σ-Ta2Al (P42/mnm): theory against experiment

### Lattice constant c
| source | value | notes |
|---|---|---|
| r2SCAN+D3 | 5.164 Å | calculated |
| revPBE+D3 | 5.145 Å | calculated |
| OFR2 | 5.164 Å | calculated |
| rev-vdW-DF2 | 5.189 Å | calculated |
| hybrid DFT (HSE06) | 5.153 Å | calculated |
| DFT (PBEsol) | 5.164 Å | calculated |
| PBE0 | 5.191 Å | calculated |
| DFT (r2SCAN) | 5.195 Å | calculated |
| DFT (LDA) | 5.117 Å | calculated |
| RPBE | 5.249 Å | calculated |
| DFT (PBE) | 5.216 Å | calculated |
| rVV10 | 5.244 Å | calculated |
| r2SCANh | 5.177 Å | calculated |
| PBE+D3 | 5.164 Å | calculated |
| experiment | 5.232 Å | Nb2Al type |

### Lattice constant a
| source | value | notes |
|---|---|---|
| PBE0 | 9.916 Å | calculated |
| DFT (PBE) | 9.939 Å | calculated |
| MS2 | 9.839 Å | calculated |
| DFT (r2SCAN) | 9.904 Å | calculated |
| hybrid DFT (HSE06) | 9.91 Å | calculated |
| HSE06+D3 | 9.771 Å | calculated |
| vdW-DF2 | 10.08 Å | calculated |
| HSEsol | 9.854 Å | calculated |
| r2SCAN+D4 | 9.888 Å | calculated |
| optB88-vdW | 9.918 Å | calculated |
| DFT (LDA) | 9.775 Å | calculated |
| DFT (PBEsol) | 9.852 Å | calculated |
| PBE+D3 | 9.842 Å | calculated |
| vdW-DF-cx | 9.862 Å | calculated |
| experiment | 9.828 Å | Nb2Al type |

### Lattice thermal conductivity at 300 K
| source | value | notes |
|---|---|---|
| DFT (r2SCAN) | 22 W/(m K) | calculated |
| experiment | 11.1 W/(m K) | thermal conductivity |

### Density
| source | value | notes |
|---|---|---|
| DFT (PBE) | 12.55 g/cm³ | calculated |
| DFT (PBEsol) | 12.88 g/cm³ | calculated |
| DFT (r2SCAN) | 12.69 g/cm³ | calculated |
| experiment | 12.774 g/cm³ | X-ray |

### Formation energy
| source | value | notes |
|---|---|---|
| DFT (LDA) | -0.243 eV/atom | calculated |
| vdW-DF2 | -0.238 eV/atom | calculated |
| r2SCAN, corrected for spin-orbit coupling | -0.307 eV/atom | calculated |
| PET-MAD (a learned potential that was trained on r2SCAN), at its own relaxed structure and not DFT's | -0.299 eV/atom | calculated |
| DFT (r2SCAN) | -0.302 eV/atom | calculated |
| PBE0 | -0.356 eV/atom | calculated |
| DFT (PBEsol) | -0.246 eV/atom | calculated |
| RPBE | -0.25 eV/atom | calculated |
| AM05 | -0.25 eV/atom | calculated |
| r2SCANh | -0.337 eV/atom | calculated |
| vdW-DF3-opt2 | -0.238 eV/atom | calculated |
| RPA, on the r2SCAN structure | -0.25 eV/atom | calculated |
| SCAN | -0.274 eV/atom | calculated |
| optB86b-vdW | -0.238 eV/atom | calculated |
| experiment | -34.2 kJ/mol, or -0.118 eV/atom | formation enthalpy, 298 K, Knudsen effusion mass spectrometry |

### Band gap
| source | value | notes |
|---|---|---|
| r2SCAN-L | 0.00 eV | calculated |
| revTPSS | 0.00 eV | calculated |
| optPBE-vdW | 0.00 eV | calculated |
| r2SCAN+SOC | 0.00 eV | calculated |
| DFT (r2SCAN) | 0.00 eV | calculated |
| DFT (PBEsol) | 0.00 eV | calculated |
| hybrid DFT (HSE06) | 0.00 eV | calculated |
| N12 | 0.00 eV | calculated |
| DFT (PBE) | 0.00 eV | calculated |
| experiment | 0 eV | metallic, no gap |